Computed values

Calculations on cubic TeSe7 (space group Pm-3m, #221) with PET-OMAD-S (machine-learned potential) (remark: doubtful: the cell and its end members may not have kept one structure) yield a mixing energy relative to Te and Se in the Pm-3m structure of 9.760 meV per atom.

With DFT (r2SCAN), we obtain for cubic Te3Se5 (space group Pm-3m, #221) (remark: doubtful: the cell and its end members may not have kept one structure) a mixing energy relative to Te and Se in the Pm-3m structure of -7.899 meV per atom.